DFT results

Compound, Space group, Functional, Remark, Result
ThOF2, "P21/m, monoclinic", HSE, -, calculated minimum vertical gap between the valence and conduction bands 7.29 eV
CuAlGe2N4, Pc, r²SCAN, -, formation energy per atom -0.4 eV/atom
Cs3RhTl2Pb2, P4/mmm, r²SCAN, -, calculated density 5.69 g/cm^3; decomposition energy ΔE_d (compound minus competing phases) 57 meV atom⁻¹; cohesive energy E_c 2.37 eV/atom; density of states at the Fermi level 0.30 per eV per atom
Cs2CoCrS4, "C2/m, monoclinic", "r2SCAN+rVV10, by a search for non-collinear orders", -, net magnetic moment (non-collinear calculation) 0.00 μB per formula unit
Be4UN4, P-3m1, r²SCAN, the magnetic order is undecided, magnetic moment per atom 0.1 Bohr magnetons per atom
CsNa2Pb2Cl7, "I4/mmm, tetragonal", GGA-PBEsol, -, calculated minimum vertical gap between the valence and conduction bands 2.13 eV
EuMgPd, "Pnma, orthorhombic", GGA-PBE, -, formation energy per atom -0.6 eV/atom
CaScIrO6, "P21, monoclinic", r2SCAN+rVV10, -, magnetic moment per atom 0.0 Bohr magnetons per atom